First-principles data

Crystal, Functional, Remark, Shortest bond from adsorbate Mo to surface Si [Å], Shortest bond from adsorbate Mo to surface Mo [Å], Shortest bond from adsorbate Br to surface Si [Å], Shortest bond from adsorbate O to surface Si [Å], Shortest bond from adsorbate O to surface Mo [Å], Longest Mo-Br bond length within the adsorbate [Å]
surface-bound MoOBr3 on silicon-terminated tetragonal MoSi2(112), rev-vdW-DF2, "some starts fell apart, so it may be short-lived", 2.50, 3.20, 2.38, 1.73, 2.42, 2.90